DFT results

According to r2SCAN, the (111) facet of ZrRh₂Pt [No. 123] has a surface energy of 2.27 J/m2.

At the r²SCAN+rVV10 level, the (001) facet of InGe₂Sb [No. 122] shows a surface energy of 0.69 J/m2.

According to r2SCAN, the (110) facet of CoPd₅Si₂ [No. 31] has a surface energy of 1.54 J/m2.

At the r2SCAN level, the (10-11) surface of Ca4RuO6 [R-3c] shows a surface energy of 1.25 J/m2.